First-principles data

YIrBi [P-62m], (10-10) surface, 13.1 Å film by HSE06 hybrid DFT → DOS within ~0.2 eV of EF 0.460 states/eV per atom
IrCo2Ga [F-43m], (110) surface, 4.1 Å film by r2SCAN+rVV10 → DOS within ~0.2 eV of EF 0.594 states/eV per atom, maximum spin magnetic moment on a single atom 2.170 μ_B
orthorhombic Ag9Cu(110) surface [Pmmm], 6.9 Å thick by HSE12s (remark: doubtful) → DOS within ~0.2 eV of EF 0.208 states/eV per atom
tetragonal Ir3Co4Pt(110) surface [P4mm], 5.6 Å thick by HSE06 hybrid DFT → DOS within ~0.2 eV of EF 0.458 states/eV per atom, spin polarization ratio near the Fermi energy -31.66 %, maximum spin magnetic moment on a single atom 2.443 μ_B
tetragonal TiRhCu(110) surface [I4mm], 6.7 Å thick by r2SCAN meta-GGA → DOS within ~0.2 eV of EF 0.759 states/eV per atom
tetragonal LaRh2Si2N(100) surface [I4/mmm], 4.0 Å thick by r2SCAN+SOC → DOS within ~0.2 eV of EF 0.508 states/eV per atom
Ca6ZnGa [I4/mmm], (100) surface, 13.1 Å film by SG4 → DOS within ~0.2 eV of EF 0.946 states/eV per atom
tetragonal HfTaC2 [P4/nmm] by r2SCAN meta-GGA → DOS within ~0.2 eV of EF 0.251 states/eV per atom
monoclinic Au6Ag2Zn3(001) surface [C2/m], 10.3 Å thick by rVV10+SOC → DOS within ~0.2 eV of EF 0.317 states/eV per atom
monoclinic PtInF6 [C2/m], two-dimensional structure, 2L by MVS (remark: doubtful: the average over energy may be far from the value at the Fermi level itself, and can even change the other way) → DOS within ~0.2 eV of EF 0.644 states/eV per atom
tetragonal Ta2NbMo5 [I4/mmm] by SG4 → DOS within ~0.2 eV of EF 0.534 states/eV per atom
trigonal Pd2TeSe6(0001) surface [P-31m], 19.4 Å thick by HISS → DOS within ~0.2 eV of EF 0.312 states/eV per atom
orthorhombic CoPt2(001) surface [Cmcm], 7.6 Å thick by optPBE-vdW → DOS within ~0.2 eV of EF 1.405 states/eV per atom, spin polarization ratio near the Fermi energy -46.96 %, maximum spin magnetic moment on a single atom 1.959 μ_B
orthorhombic Pd3Au2Al(010) surface [Cmmm], 18.6 Å thick by DFT (PBEsol) → DOS within ~0.2 eV of EF 0.296 states/eV per atom
tetragonal MgIn4Ga4(001) surface [I4/mmm], 9.4 Å thick by HSE06 hybrid DFT (remark: doubtful) → DOS within ~0.2 eV of EF 0.286 states/eV per atom
fluorite-type PtSn2(311) surface, 9.7 Å thick by HSE06 hybrid DFT → DOS within ~0.2 eV of EF 0.358 states/eV per atom
SrRuZnP [P4/nmm] by HSE06 hybrid DFT → DOS within ~0.2 eV of EF 0.330 states/eV per atom
rhombohedral Sc4Au3Ge(10-10) surface [R-3m], 6.8 Å thick by TASK → DOS within ~0.2 eV of EF 0.563 states/eV per atom
orthorhombic Ba3Al2Sn2(100) surface [Immm], 4.6 Å thick by HSE06 hybrid DFT → DOS within ~0.2 eV of EF 1.150 states/eV per atom
cubic PoSe3(001) surface [Im-3m], 17.6 Å thick by r2SCAN+SOC → DOS within ~0.2 eV of EF 0.511 states/eV per atom
tetragonal LaRh4In6(001) surface [I-42m], 14.9 Å thick by DFT (PBEsol) → DOS within ~0.2 eV of EF 0.527 states/eV per atom
monoclinic ScIrGa2(001) surface [P21/m], 9.6 Å thick by BEEF-vdW → DOS within ~0.2 eV of EF 0.499 states/eV per atom
hexagonal TaIrCo(10-10) surface [P63/mmc], 3.7 Å thick by DFT (PBEsol) → DOS within ~0.2 eV of EF 0.922 states/eV per atom
YPd2Sb, (11-20) thin film, ~11 Å thick, indexed on the ordered crystal's axes, outermost Pd replaced by Au by SG4 → DOS within ~0.2 eV of EF 0.571 states/eV per atom
trigonal La2Pd6In [P-3m1] by SG4 (remark: doubtful) → DOS within ~0.2 eV of EF 0.322 states/eV per atom
tetragonal Ca4Sb2N(100) surface [I4/mmm], 7.1 Å thick by r2SCAN+SOC → DOS within ~0.2 eV of EF 0.580 states/eV per atom
monoclinic HfTiSiGe(010) surface [P21/m], 7.4 Å thick by DFT (PBEsol) → DOS within ~0.2 eV of EF 0.655 states/eV per atom
Sc4Pt2AuAg [R-3m], (11-20) surface, 11.7 Å film by HISS → DOS within ~0.2 eV of EF 0.560 states/eV per atom
CaHg, (110) film, about 10 Å thick, with Zn for the outermost Hg by DFT (PBEsol) → DOS within ~0.2 eV of EF 0.796 states/eV per atom
monoclinic CrPtNi3(010) surface [C2/m], 7.2 Å thick by BEEF-vdW → DOS within ~0.2 eV of EF 1.617 states/eV per atom
tetragonal Ti5InBi2(101) surface [I4/mcm], 12.0 Å thick by HSE06 hybrid DFT → DOS within ~0.2 eV of EF 0.643 states/eV per atom
Pt2Ag5, (100) film, about 9 Å thick ({310} on the underlying cubic axes), with Li for the outermost Ag by r2SCAN meta-GGA (remark: doubtful) → DOS within ~0.2 eV of EF 0.288 states/eV per atom